Simulation summary

Ga2AlAs3 in #156
functional: PBE
lowest optical phonon frequency at Γ (imaginary shown as negative): 56.51 cm⁻¹

HgF2 in Fm-3m, on the lattice of CdF2
functional: PBEsol
theoretical Eg^dir: 0.659 eV

TaW3Si3Ge in #25
functional: PBE
remark: doubtful: it includes the strain energy of another functional's geometry
enthalpy of formation: 0.1 eV/atom

Mo3Ru3Al5 in Cm, +2.4% biaxial strain in the (001) plane, other dimensions held
functional: PET-OMat-S (machine-learned potential)
E_strain: 16.81 meV per atom
⟨σ∥⟩ (tension positive): 7.147 GPa

B2 HfPt
functional: PBEsol
electronic density of states near the Fermi level (within about 0.2 eV): 0.788 states/eV per atom
Fermi-surface average of vF: 6.240 10⁵ m/s
elastic stiffness c11: 221.6 GPa
elastic stiffness c44: 50.70 GPa

YAlO3 in #160
functional: PBEsol
enthalpy of formation: -3.3 eV/atom
observed: YAlO3 (perovskite, Pnma): formation enthalpy = -1813.4 kJ/mol (298 K)

Ti3V2N5 in #166, at 15 GPa
functional: MS2
remark: doubtful
electronic density of states near the Fermi level (within about 0.2 eV): 0.434 states/eV per atom

CdHgSeTe in R3m
functional: WC
remark: doubtful: it includes the strain energy of another functional's geometry
enthalpy of formation: -0.3 eV/atom